First-principles data

Cs1 I8 Rb1 (#7) | DFT-PBE (remark: doubtful) | hole eff. mass (directional harmonic avg.): 1.942 m_e
Se1 Te2 Zn3 (#156), ε_biax = -2% in the (0001) plane | DFT-PBEsol | hole eff. mass (directional harmonic avg.): 0.227 m_e | E_strained − E_unstrained: 7.777 meV per atom | average in-plane normal stress (+ tensile, − compressive): -2.349 GPa
Ge3 O8 Si1 (#148), under biaxial strain of +2.4% in the (0001) plane, other dimensions fixed | r2SCAN+D3(BJ) | hole eff. mass (directional harmonic avg.): 0.746 m_e
Ge2 S1 Te1 (#8), ε_biax = +1% in the (001) plane | DFT-r2SCAN | hole eff. mass (directional harmonic avg.): 0.313 m_e | E_strained − E_unstrained: 0.656 meV per atom | average in-plane normal stress (+ tensile, − compressive): 0.490 GPa
In1 N2 Sc1 (#156) | DFT-PBEsol (remark: doubtful) | hole eff. mass (directional harmonic avg.): 0.594 m_e
Bi1 Ca3 O8 P1 (#160) | LAK | hole eff. mass (directional harmonic avg.): 3.328 m_e
Hg6Si2O7 (C2/m), -1% uniaxial strain along [010] | DFT-PBE | hole eff. mass (directional harmonic avg.): 0.679 m_e
Al1 Ga1 N2 (#8) | DFT-r2SCAN | hole eff. mass (directional harmonic avg.): 0.542 m_e
Ge1 Mg1 O4 Sn2 (#8), pressure: 1 GPa | rev-vdW-DF2 | hole eff. mass (directional harmonic avg.): 2.254 m_e
Cd1 In4 Mg1 O8 (#216), -3% strain applied along the [110] axis | DFT-PBE (remark: doubtful) | hole eff. mass (directional harmonic avg.): 2.882 m_e
B3 In1 N4 (#187) | vdW-DF-cx (remark: doubtful: the gap is so narrow that the bands may be inverted) | hole eff. mass (directional harmonic avg.): 0.238 m_e
Cl1 I1 Tl2 (#38), -4.5% uniaxial deformation along [100], cell otherwise fixed | DFT (LDA) | hole eff. mass (directional harmonic avg.): 0.300 m_e | E_strained − E_unstrained: 7.935 meV per atom | σ_uniaxial (tensile > 0): -1.876 GPa
Al2 Se1 Te1 (#160) | mBJ | hole eff. mass (directional harmonic avg.): 0.446 m_e
Hf3 Se8 Zr1 (#12), ε_biax = +1% in the (100) plane | r2SCAN+D3(BJ) | hole eff. mass (directional harmonic avg.): 0.553 m_e | E_strained − E_unstrained: 2.146 meV per atom | average in-plane normal stress (+ tensile, − compressive): 1.409 GPa
Zn8S3Se3Te2 (P3m1) | DFT (LDA) (remark: doubtful: the gap is so narrow that the bands may be inverted) | hole eff. mass (directional harmonic avg.): 0.285 m_e
Al1 Li1 O2 (#92) | DFT-PBEsol | hole eff. mass (directional harmonic avg.): 2.524 m_e
Al3 Ga1 O6 (#148), -1% strain applied along the [11-20] axis | DFT-PBEsol (remark: doubtful) | hole eff. mass (directional harmonic avg.): 1.897 m_e
Ruddlesden-Popper Sr2TiO4 (I4/mmm), at 2 GPa | GLLB-SC | hole eff. mass (directional harmonic avg.): 1.745 m_e
Ga4 In4 S1 Se7 (#156), ε_biax = +1.5% in the (0001) plane | PBEsol+D3 (remark: doubtful: the gap is so narrow that the bands may be inverted) | hole eff. mass (directional harmonic avg.): 0.146 m_e
S1 Se1 Zn2 (#156), ε_biax = +2% in the (0001) plane | PW91 | hole eff. mass (directional harmonic avg.): 0.340 m_e
TlSe-type TlInTe2, under +3% shear between [100] and [001] | DFT-PBE | hole eff. mass (directional harmonic avg.): 0.435 m_e | E_strained − E_unstrained: 1.022 meV per atom | σ_shear: 0.317 GPa
Bi1 La1 O6 Sc2 (#164) | DFT-r2SCAN | hole eff. mass (directional harmonic avg.): 1.524 m_e
Mg1 Te1 (#216) | LDA (VWN) | hole eff. mass (directional harmonic avg.): 0.390 m_e
Cd6 S1 Te6 Zn1 (#8) | DFT-PBE | hole eff. mass (directional harmonic avg.): 0.161 m_e